DFT results

* Pd3Ag2Sn in #12, Pt incorporated on the Pd sublattice (PtPd) (next to 6 Ag, 4 Pd and 2 Sn), 1 of 18 replaced: GGA-PBEsol D(E) averaged from about 0.4 eV below to about 0.4 eV above EF 0.292 states/eV per atom
* BeCu3Se2Te2 in #5: HSE D(E) averaged from about 0.4 eV below to about 0.4 eV above EF 0.463 states/eV per atom
* NiSe in #166, Cu incorporated on the Ni sublattice (CuNi), 1 of 14 replaced: r²SCAN D(E) averaged from about 0.4 eV below to about 0.4 eV above EF 0.732 states/eV per atom
* Ag3Au3In2 in #5: GGA-PBEsol (remark: doubtful) D(E) averaged from about 0.4 eV below to about 0.4 eV above EF 0.315 states/eV per atom
* AuAgCuIn3 in C2/m, neutral Au-on-Ag antisite, 36-atom cell: r²SCAN D(E) averaged from about 0.4 eV below to about 0.4 eV above EF 0.323 states/eV per atom
* CaNi2RuO6 in #146: TM (remark: doubtful) D(E) averaged from about 0.4 eV below to about 0.4 eV above EF 0.428 states/eV per atom, spin polarisation in the vicinity of the Fermi level 52.91 %, highest spin moment of any atom 1.617 Bohr magnetons
* MgScAu2 in #194, neutral Au vacancy (VAu), 32 atoms/cell: r2SCAN+SOC D(E) averaged from about 0.4 eV below to about 0.4 eV above EF 0.526 states/eV per atom
* CsCl-type CoSi in #221, Mn incorporated on the Co sublattice (MnCo), 1 of 16 replaced: r²SCAN D(E) averaged from about 0.4 eV below to about 0.4 eV above EF 0.255 states/eV per atom, spin polarisation in the vicinity of the Fermi level -0.72 %, net μ_spin per cell 13.75 Bohr magnetons, highest spin moment of any atom 1.049 Bohr magnetons